Calculated properties

formula	symmetry	case	functional	thermopower at 300 K for a doping level of 1e+18 cm⁻³ [uV/K]	thermopower at 300 K for a doping level of 1e+19 cm⁻³ [uV/K]	thermopower at 300 K for a doping level of 1e+20 cm⁻³ [uV/K]	thermopower at 300 K for a doping level of 1e+21 cm⁻³ [uV/K]
gamma-PdCl<sub>2</sub>	-	hole-type charge carriers	HSE06 with spin–orbit coupling	549	352	168	69
Ca<sub>2</sub>Bi<sub>2</sub>O<sub>5</sub>	P-1, #2	free carriers (electrons)	HSE06 hybrid DFT	-634	-435	-238	-35